Simulation summary

Crystal	Method	E-field for a hole avalanche coefficient β_p of 10⁴ cm⁻¹ [MV/cm]
layer of InP 1.06 micrometers thick with 3 × 10¹⁶ dopants per cubic centimeter	PBE bands matched to HSE06, with golden-rule ionisation and PBE phonon scattering in an energy-diffusion equation	0.392
1.15-micron-thick AlGaAs2 with 1E15/cm³ doping	PBE bands matched to HSE06, with golden-rule ionisation and PBE phonon scattering in an energy-diffusion equation	0.412